First-principles data

SG4 run on NiAu2Zn3 in P4/mmm finished: volume = 14.1 Å³ per atom
r2SCAN run on W3CrB4 in Imm2 finished: volume = 9.9 Å³ per atom